| Crystal | Space group | Theory | Remark | ΔE_mix vs. R3m GaAlSbBi and R3m GaAlSbAs [meV atom⁻¹] |
|---|---|---|---|---|
| ordered Ga₁.₅Al₁.₅Sb₁.₅As₀.₅Bi | Cm, no. 8 | hybrid DFT (HSE06) | doubtful: it includes the strain energy of another functional's geometry | -1.499 |